DFT results

Formula; Space group; System; Theory; Remark; Result
Na2Hg2CaBi2; R-3m; -; PBEsol+D3(BJ); -; density of states within about 0.2 eV of the Fermi energy 0.355 states/eV per atom
VTiHfTe6; P3m1, #156; +0.8% biaxial strain parallel to (0001); LDA; -; "density of states within about 0.2 eV of the Fermi energy 0.582 states/eV per atom; near-E_F spin polarization 42.58 %; highest spin magnetic moment among all atomic sites 1.321 μ_B"
TaZrS2Te2; P3m1, #156; under uniaxial strain of -3.6% in the [1-100] direction; WC; -; density of states within about 0.2 eV of the Fermi energy 0.580 states/eV per atom
MoCoPt2; P4/mmm; -; v2-sregTM; -; "density of states within about 0.2 eV of the Fermi energy 1.073 states/eV per atom; ⟨v_F⟩ 3.011 10⁵ m/s; near-E_F spin polarization 25.54 %; highest spin magnetic moment among all atomic sites 1.304 μ_B"
Sn2InNi4Sb; Pmm2, #25; -; r2SCAN; -; density of states within about 0.2 eV of the Fermi energy 0.511 states/eV per atom
Al2Au5Ca2; P4/mmm, #123; +1% biaxial strain parallel to (100); PBEsol+D3(BJ); doubtful; density of states within about 0.2 eV of the Fermi energy 0.430 states/eV per atom
anti-ThCr2Si2-type BiDy2O2; -; under an applied pressure of 5 GPa; PBEsol; -; "density of states within about 0.2 eV of the Fermi energy 2.789 states/eV per atom; near-E_F spin polarization -95.69 %; highest spin magnetic moment among all atomic sites 4.758 μ_B"
Ga5InHg2Sr2; C2, #5; -; GAM; -; density of states within about 0.2 eV of the Fermi energy 0.308 states/eV per atom
Al5RhTa; P4/mmm, #123; at the lattice parameters of ZrRhAl5; PBEsol; -; "density of states within about 0.2 eV of the Fermi energy 0.488 states/eV per atom; arithmetic mean of the Voigt and Reuss shear moduli 58.45 GPa; polycrystalline Young's modulus (Hill) 149.4 GPa; elastic constant C11 195.0 GPa; elastic constant C12 59.44 GPa; elastic constant C13 77.30 GPa"
WZr3Se6; R-3, #148; -; N12; -; density of states within about 0.2 eV of the Fermi energy 0.651 states/eV per atom
BiPbTe3; P-31m, #162; at the lattice parameters of GeBiTe3; mTASK; -; density of states within about 0.2 eV of the Fermi energy 0.121 states/eV per atom
Al5AgCu4; P4/mmm, #123; -; r²SCAN+SOC; -; density of states within about 0.2 eV of the Fermi energy 0.302 states/eV per atom
θ-TaN; P-6m2, #187; -2.4% biaxial strain parallel to (10-10); PBEsol; -; "density of states within about 0.2 eV of the Fermi energy 0.039 states/eV per atom; strain energy per atom 33.28 meV/atom; average in-plane stress (tensile positive) -21.80 GPa"
Fe3MgO4; Pm-3m, #221; uud state; PBEsol+SOC; -; "density of states within about 0.2 eV of the Fermi energy 1.225 states/eV per atom; highest spin magnetic moment among all atomic sites 3.518 μ_B; maximum on-site orbital magnetic moment (absolute value) 0.145 μ_B; energy relative to the FM-initialized state 175.9 meV per Fe atom"
FeNb8; I4/mmm, #139; -; PBEsol; -; "density of states within about 0.2 eV of the Fermi energy 0.935 states/eV per atom; arithmetic mean of the Voigt and Reuss shear moduli 50.71 GPa; polycrystalline Young's modulus (Hill) 139.9 GPa; elastic constant C11 296.6 GPa; elastic constant C12 141.8 GPa; elastic constant C13 141.1 GPa"
NbRuCoPt; Pmmm; -1.5% biaxial strain in the (001) plane; HSE06; -; "density of states within about 0.2 eV of the Fermi energy 0.279 states/eV per atom; ⟨v_F⟩ 6.843 10⁵ m/s"
PbCu2Te3; Imm2, #44; -; r2SCAN; -; density of states within about 0.2 eV of the Fermi energy 0.534 states/eV per atom
PtRb2F5; P4/mmm, #123; -; PBEsol; -; density of states within about 0.2 eV of the Fermi energy 0.058 states/eV per atom
kotulskite (PdTe); -; [1-100], [0001] shear strain component = +0.75%; PBEsol; -; "density of states within about 0.2 eV of the Fermi energy 0.475 states/eV per atom; ⟨v_F⟩ 6.006 10⁵ m/s; strain energy per atom 0.052 meV/atom; shear stress τ 0.144 GPa"
L12 TiPt3; Pm-3m; +1% uniaxial strain along [001]; TPSS; doubtful; density of states within about 0.2 eV of the Fermi energy 0.475 states/eV per atom
GaCoSc2Ge; C2/m, #12; -; PBEsol; -; density of states within about 0.2 eV of the Fermi energy 0.678 states/eV per atom
AuAg2Sb4; C2/m, #12; -; r2SCAN; -; density of states within about 0.2 eV of the Fermi energy 0.488 states/eV per atom
PtGe4S2Te3; Cm; -; HSE06; -; density of states within about 0.2 eV of the Fermi energy 0.304 states/eV per atom
SrCaPt4Sb4; P4mm; +4.5% biaxial strain in the (001) plane; OFR2; doubtful; "density of states within about 0.2 eV of the Fermi energy 0.521 states/eV per atom; strain energy per atom 21.16 meV/atom"
NiCo2CuSn4; C2/m; on the lattice of NiAu2CuSn4; HISS; -; density of states within about 0.2 eV of the Fermi energy 0.463 states/eV per atom
AlNi6Cr; P4/mmm, #123; at the lattice parameters of CrNi6Sn; PBEsol; -; "density of states within about 0.2 eV of the Fermi energy 1.043 states/eV per atom; near-E_F spin polarization 57.10 %"
Al2PtHf6; P-62m, #189; under uniaxial strain of +1.6% in the [1-100] direction; WC; -; density of states within about 0.2 eV of the Fermi energy 0.872 states/eV per atom
AlCu3Mn4; Immm, #71; under an applied pressure of 3 GPa; PBEsol; -; density of states within about 0.2 eV of the Fermi energy 0.829 states/eV per atom
Re4YBaP4; P4/mmm, #123; under an applied pressure of 3 GPa; HSE12s; -; "density of states within about 0.2 eV of the Fermi energy 0.373 states/eV per atom; arithmetic mean of the Voigt and Reuss shear moduli 42.45 GPa; polycrystalline Young's modulus (Hill) 115.4 GPa; elastic constant C11 319.9 GPa; elastic constant C12 79.41 GPa; elastic constant C13 82.67 GPa"
WTa4C5; R3m; -; vdW-DF2; -; density of states within about 0.2 eV of the Fermi energy 0.376 states/eV per atom
SnV; P6/mmm, #191; +1% biaxial strain parallel to (10-10); vdW-DF; -; density of states within about 0.2 eV of the Fermi energy 0.854 states/eV per atom
LaAu; Pnma; -; BEEF-vdW; -; density of states within about 0.2 eV of the Fermi energy 0.973 states/eV per atom